Computed values

Ga2AlP2As [I-4m2], at 3 GPa; DFT-r2SCAN; a-axis lattice constant 3.871 Å; lattice parameter c 16.36 Å; mass density 4.108 g/cc; average nearest-neighbor distance 2.359 Å; shortest center-to-vertex distance in the As coordination polyhedron 2.404 Å; first-shell As bond distance (max.) 2.404 Å
ZnPt2In [#25], -0.5% isotropic strain within the (010) plane; DFT-r2SCAN; a-axis lattice constant 2.887 Å; b lattice parameter 4.653 Å; lattice parameter c 4.756 Å; mass density 14.82 g/cc; average nearest-neighbor distance 2.734 Å; shortest center-to-vertex distance in the In coordination polyhedron 2.761 Å
B4N2PAs [#156], at 12 GPa; DFT-r2SCAN; a-axis lattice constant 2.887 Å; lattice parameter c 9.733 Å; mass density 4.187 g/cc; average nearest-neighbor distance 1.685 Å; shortest center-to-vertex distance in the As coordination polyhedron 1.891 Å; first-shell As bond distance (max.) 2.028 Å
Ca2MgPAs [#36], +1.6% isotropic strain within the (010) plane; DFT-r2SCAN; a-axis lattice constant 4.286 Å; b lattice parameter 15.77 Å; lattice parameter c 7.402 Å; mass density 2.792 g/cc; average nearest-neighbor distance 2.720 Å; shortest center-to-vertex distance in the Mg coordination polyhedron 2.543 Å
CdHgTe2 [#31], at 1 GPa; DFT-r2SCAN; a-axis lattice constant 4.612 Å; b lattice parameter 9.212 Å; lattice parameter c 6.505 Å; mass density 6.827 g/cc; average nearest-neighbor distance 2.818 Å; average nearest-neighbor distance at the 4-coordinate Cd site 2.817 Å
B3N2As [P3m1], at 4 GPa; DFT-r2SCAN; a-axis lattice constant 2.831 Å; lattice parameter c 7.063 Å; mass density 4.587 g/cc; average nearest-neighbor distance 1.627 Å; shortest center-to-vertex distance in the As coordination polyhedron 1.884 Å; first-shell As bond distance (max.) 2.054 Å
NbOClBr2 [C2]; r²SCAN+D3(BJ); a-axis lattice constant 13.01 Å; b lattice parameter 3.898 Å; lattice parameter c 11.25 Å; mass density 3.997 g/cc; average nearest-neighbor distance 2.196 Å; ∠(a, c) of the conventional cell 117.6 °
MgCd7SSe7 [#156]; DFT-r2SCAN; a-axis lattice constant 4.303 Å; lattice parameter c 28.04 Å; mass density 5.157 g/cc; average nearest-neighbor distance 2.618 Å
WRuNi2 [#119]; DFT-r2SCAN; a-axis lattice constant 3.700 Å; lattice parameter c 7.340 Å; mass density 13.30 g/cc; average nearest-neighbor distance 2.606 Å
HfSnGe2O8 [Pmmm]; DFT-r2SCAN; a-axis lattice constant 3.045 Å; b lattice parameter 6.465 Å; lattice parameter c 6.594 Å; mass density 7.298 g/cc; average nearest-neighbor distance 1.926 Å
InGaAsSb [#99], +1.5% isotropic strain within the (001) plane; DFT-r2SCAN; a-axis lattice constant 3.919 Å; lattice parameter c 6.907 Å; mass density 5.966 g/cc; average nearest-neighbor distance 2.657 Å; shortest center-to-vertex distance in the Ga coordination polyhedron 2.717 Å; first-shell Ga bond distance (max.) 2.813 Å
Ba2ZnF6 [P-3m1]; DFT-r2SCAN; a-axis lattice constant 5.788 Å; lattice parameter c 4.498 Å; mass density 5.779 g/cc; average nearest-neighbor distance 2.188 Å; shortest center-to-vertex distance in the Ba coordination polyhedron 2.756 Å; first-shell Ba bond distance (max.) 2.898 Å